r2SCAN+D3(BJ)-ATM gives the P_S defect (next to 1 Mo and 2 Ti) in monoclinic TiMo2S3Se3 (space group Cm) (1 in 9) a ΔE_sub of 1.9 eV.
HISS predicts that the neutral In_Ir defect in orthorhombic Y5Ir2In4 (space group Pbam) (44-atom cell) has a DOS near E_F (about ±0.4 eV) of 0.393 states/eV per atom.
HSE06 gives orthorhombic CrMoPt2Ni12 (space group Cmmm) a net magnetic moment μ of 0.8 μB per atom.
r²SCAN gives Li substituting for Zn in Zn3Ga2Se6 (space group R3) (1 in 9) a lattice parameter a of 6.887 Å, a c of 19.30 Å, a mean dopant-site bond length (CN = 4) of 2.479 Å and a ΔV/V (per-atom volumes) of 0.134 %.
r2SCAN+D3(BJ) predicts that the Cl_Se defect (site 2 of 2) in orthorhombic Na2PdSe2 (space group Cmc21) (8.33% Cl) has a net spin magnetisation per cell of 1 μB and a maximum atom-resolved spin moment of 0.252 μB.
LDA gives the neutral P_N defect (next to 2 Al and 2 In) in orthorhombic In5Al2N2P5 (space group Imm2) (28-atom cell, from the pure elements) (remark: doubtful: it includes the strain energy of another functional's geometry) a formation energy E_f of 0.0 eV.
WC gives a (111)-oriented cubic Rh3Sn surface (space group Pm-3m) (11.3 Å film) (remark: doubtful: it includes the strain energy of another functional's geometry) a surface energy per unit area of 1.5 J m⁻².
PBEsol+DMFT predicts that a (100)-oriented tetragonal W4Mo surface (space group I4/m) (7.0 Å film) has a largest lasting magnetic moment of any d shell in the paramagnetic regime of 0.102 μB, a max. d-shell μ_inst of 1.768 μB and a mass enhancement factor of 1.036.
GGA-PBEsol gives monoclinic ScLaSe3 (space group P21/m) a formation enthalpy of -1.8 eV per atom.
GGA-PBEsol gives a (100)-oriented orthorhombic Ti3CoSi2 surface (space group Pnnm) (12.6 Å film) a workfunction of 4.2 eV.
r2SCAN-L gives the neutral V_Cr defect in rhombohedral Nb2Cr3Si (space group R-3m) (24-atom cell, from the pure elements) a formation energy E_f of 2.7 eV.
HSE06 gives hexagonal Li2IrSi3 (space group P63/mmc) a calculated bandgap of 0.0 eV. Experimentally, Li2IrSi3 (phase not stated) has a band gap of 0 eV (a metal, no gap).
GGA-PBEsol predicts that Ti3MnCr4 (space group Im-3m) has a DOS near E_F (about ±0.4 eV) of 1.373 states/eV per atom and an enthalpy of mixing ΔH_mix from the Im-3m end members Ti3Cr5 and Ti3Mn5 of 33.08 meV per atom.
MACE-MPA-0 (machine-learned potential) gives cubic YScInAl (space group F-43m) a bulk modulus B_0 of 62 GPa.
GGA-PBEsol predicts that a (100) film of Fe2CoPdNi2 (about 11 Å thick (on the ordered crystal's own axes)) has a lattice parameter a of 2.556 Å, a length of lattice vector b of 7.170 Å, a mean NN distance of 2.399 Å and a vertical height h between the lowest and highest atoms of 9.745 Å.
rVV10 gives the neutral V_F defect in trigonal CoS2O6F2 (space group P-3) (33-atom cell) a net spin magnetisation per cell of 8 μB and a maximum atom-resolved spin moment of 2.492 μB.
r²SCAN gives the (110) surface of Ti2MoCu (space group P4/mmm) (4.5 Å film) a calculated bandgap of 0.0 eV.
optB88-vdW gives a (111) film of VPd3 (about 11 Å thick, with Pt for the outermost Pd) a net magnetic moment μ of 0.2 μB per atom.
r²SCAN gives a (100)-oriented tetragonal SrRuFeGe2 surface (space group I-4m2) (4.1 Å film) a workfunction of 3.7 eV.
optB88-vdW predicts that tetragonal K2CdSnS4 (space group I-42m) (remark: doubtful: it includes the strain energy of another functional's geometry) has a formation enthalpy of -1.0 eV per atom.
SevenNet-0 (machine-learned potential) gives Sc6IrCo5 (space group Cmmm) a volume per atom of 16 Å3/atom.
r²SCAN gives Ag2CuAsSe4 (space group C2) a volume per atom of 24 Å3/atom.
HSE06 predicts that the Mo_W defect in tetragonal HfW4O12 (space group I4/mmm) (1 in 16) has a ΔE_sub of 0.2 eV.
r²SCAN gives the neutral V_Mo defect in tetragonal MoRu4Al3 (space group P4/mmm) (32-atom cell, from the pure elements) a formation energy E_f of 4.0 eV.
GGA-PBEsol gives a (11-20)-oriented rhombohedral Mg2STe surface (space group R3m) (12.8 Å film) an electron affinity (EA) of 3.5 eV.
r²SCAN predicts that the Rb_Sr defect in cubic perovskite SrSiO3 (1 in 8) has a calculated largest gap near E_F of 3.673 eV and a calculated energy gap between occupied and unoccupied states of 0.000 eV.
r²SCAN gives ScCr2Ga4 (space group I4/mmm) a formation enthalpy of -0.2 eV per atom.
GGA-PBEsol gives the Ge_Al defect in tetragonal FeCoAl2 (space group P4/mmm) (1 in 16) a DOS near E_F (about ±0.4 eV) of 0.774 states/eV per atom, a spin polarization P close to the Fermi level of -28.44 %, a net spin magnetisation per cell of 2.859 μB and a maximum atom-resolved spin moment of 0.489 μB.
GGA-PBEsol predicts that the Se_Ag defect in orthorhombic Ag2O3 (space group Fdd2) (8.33% Se) has a calculated largest gap near E_F of 0.260 eV and a calculated energy gap between occupied and unoccupied states of 0.000 eV.
r2SCAN+D3(BJ) gives a two-dimensional structure of monoclinic Bi5SbS3Te6 (space group Cm) (1 layer) (remark: doubtful) an IP of 5.3 eV.
PET-MAD-S 1.6 (machine-learned potential) gives the neutral V_Sn defect in tetragonal Sr3Ru4Sn4 (space group I-42m) (33-atom cell, from the pure elements) a formation energy E_f of 3.0 eV.
HSE06 predicts that triclinic Ru2Co3Ni5Ag6 (space group P1) has a calculated bandgap of 0.0 eV.